At the r2SCAN+U+rVV10 level, BeMnWBr₇ (space group C222₁, no. 20) shows a density of 4.53 g/cm³ and an energy above competing phases of 54 meV/atom.
According to r2SCAN+rVV10, Li₅ZnSnSb (space group R3m, no. 160) has a density of 4.15 g/cm³, an energy above competing phases of 17 meV/atom and a cohesive energy of 2.53 eV/atom.
At the r2SCAN+rVV10 level, KCuAu₄S₃ (space group Ibam, no. 72) shows a density of 8.28 g/cm³, an energy above competing phases of 100 meV/atom and a cohesive energy of 3.56 eV/atom.
According to r2SCAN meta-GGA, ScNi₄As₂ (space group P4₂/mnm, no. 136) has a density of 7.75 g/cm³, an energy above competing phases of -31 meV/atom, a cohesive energy of 4.66 eV/atom and a states at Fermi level of 0.62 per eV per atom.
At the r2SCAN+U level, LiNi₂FeO₄ (space group P4/mmm, no. 123) shows a density of 5.73 g/cm³ and an energy above competing phases of 60 meV/atom.
At the DFT (PBE) level, Eu2TeCl2 (space group P-3m1) shows a density of 5.33 g/cm³, an energy above competing phases of 18 meV/atom and a cohesive energy of 3.94 eV/atom.
At the r2SCAN+rVV10 level, Ag₂SnSe₃ (space group Cmc2₁, no. 36) shows a density of 5.78 g/cm³, an energy above competing phases of 33 meV/atom and a cohesive energy of 3.24 eV/atom. Measurements on Ag2SnSe3 (cubic) find a density of 7.05 g/cm³ (synthesized at 6.5 GPa and 1000 C, X-ray density).
According to r2SCAN meta-GGA, CePtSi (space group P6̄m2, no. 187) has a density of 9.50 g/cm³, an energy above competing phases of 33 meV/atom, a cohesive energy of 5.94 eV/atom and a states at Fermi level of 1.68 per eV per atom.
At the r2SCAN+U+rVV10 level, V(OH)₃ (space group Cc, no. 9) shows a density of 3.27 g/cm³.
At the r2SCAN meta-GGA level, MnNiAs (space group P-62m) shows a density of 7.64 g/cm³ and a states at Fermi level of 0.39 per eV per atom.
According to DFT (PBE), MnPd₃Ge (space group P4/nmm, no. 129) has a density of 9.26 g/cm³, an energy above competing phases of 73 meV/atom, a cohesive energy of 4.12 eV/atom and a states at Fermi level of 0.38 per eV per atom.
According to r2SCAN meta-GGA, ScPdZn (space group Cmcm, no. 63) has a density of 7.03 g/cm³, an energy above competing phases of -48 meV/atom, a cohesive energy of 3.94 eV/atom and a states at Fermi level of 0.53 per eV per atom.